Computed values

[HSE06 on r2SCAN geometries] Ga-Zn-O in the amorphous phase (Ga:Zn at. ratio 5:1), Ga atom (bonded to 4 O; 3.06 Å from the defect) at interstitial H (charge -1; as H on metal; nearest metals Ga at 1.5 Å, Ga at 2.4 Å, Ga at 2.6 Å, Ga at 3.0 Å and Ga at 3.1 Å) (remark: such values missed their lab check; a learned potential made the glass; usually not the lowest form at this charge): gallium-71 quadrupolar coupling C_Q = -19.5 MHz
[r²SCAN] In-Ga-O in the amorphous phase (In:Ga at. ratio 1:5), Ga atom (bonded to 4 O; 2.06 Å from the defect) at an O vacancy holding one H (charge +1; as H on metal; the missing O was bonded to 1 In and 2 Ga; nearest metals Ga at 1.9 Å, Ga at 2.1 Å, In at 2.2 Å, Ga at 3.6 Å and Ga at 3.6 Å) (remark: such values missed their lab check; a learned potential made the glass; the sign means little, as η is near 1): gallium-71 quadrupolar coupling C_Q = -23.1 MHz, asymmetry parameter η of the electric field gradient tensor = 0.96
[r²SCAN] amorphous In-Ga-Zn oxide (In:Ga:Zn = 1:4:1), Ga atom (bonded to 5 O; 3.53 Å from the defect) at an O vacancy (charge 0; the missing O was bonded to 1 In, 1 Ga and 1 Zn; nearest metals Ga at 1.5 Å, In at 1.8 Å, Zn at 2.5 Å, Ga at 3.3 Å and Ga at 3.5 Å) (remark: such values missed their lab check; a learned potential made the glass): gallium-71 quadrupolar coupling C_Q = -15.1 MHz, asymmetry parameter η of the electric field gradient tensor = 0.18
[HSE06 on r2SCAN geometries] amorphous Ga-Zn oxide (Ga:Zn = 2:1), Ga atom (bonded to 4 O; 3.33 Å from the defect) at interstitial H (charge -1; as H on metal; nearest metals Ga at 1.6 Å, Zn at 2.5 Å, Zn at 3.0 Å, Zn at 3.1 Å and Zn at 3.2 Å) (remark: such values missed their lab check; a learned potential made the glass; usually not the lowest form at this charge): gallium-71 quadrupolar coupling C_Q = -15.6 MHz